DFT results

Compound; Symmetry; Functional; Compression modulus [GPa]
NbRhGe; P-62m; r2SCAN+rVV10; 223
RuFe2Te6; P-31m; PBEsol; 111